Simulation summary

1. Bi2Mg4Ba4SbAsH4 in Pm: HSE (remark: doubtful: it includes the strain energy of another functional's geometry) energy of mixing ΔE_mix (reference states: Ba2Mg2BiSbH2 and Ba2Mg2BiAsH2, both in space group P21/m) 2.185 meV atom⁻¹